{"formula": "amorphous InGaZnO4 with a surface OH density of 6.9 nm⁻²", "case": "band of the bend of OH bonded to two Zn (the lower in wavenumber of 2 such; one mode per cell) at the reacting site after the step O-H* + Si(OEt)4 → O-Si(OEt)3* + EtOH, simulation cell of 1.2 nm²", "xc": "DFT (PBEsol)", "remark": "such values missed their lab check in r2SCAN+rVV10; one small patch, and a learned potential made the glass; the product may have lower forms", "harmonic wavenumber [cm-1]": 867}
{"formula": "single Pd adatom at an A step (with a square microfacet) of Pt(111)", "xc": "RPBE", "E_step − E_terrace (adatom at the lower step edge) [eV]": -0.623}